{"formula": "AsBi3Cl4Te4", "sg": "Cm", "xc": "rev-vdW-DF2", "remark": "doubtful: it includes the strain energy of another functional's geometry", "enthalpy of formation [eV/atom]": -0.63}